{"compound": "TaNi6Al", "space_group": "P63/mmc", "method": "r²SCAN+rVV10", "mean atomic volume [Å^3/atom]": 11}
{"compound": "Sn2P2S6", "space_group": "R-3", "method": "HSE06", "calculated electronic band gap [eV]": 2.1}
{"compound": "Rb2CuTaSe4", "space_group": "C2, monoclinic", "method": "r²SCAN+rVV10", "ρ [g/cm³]": 5.03, "cohesive energy (E_coh) [eV atom⁻¹]": 4.23}
{"compound": "YGaF6", "space_group": "Fm-3m, cubic", "method": "r²SCAN0", "ΔEf [eV atom⁻¹]": -3.8}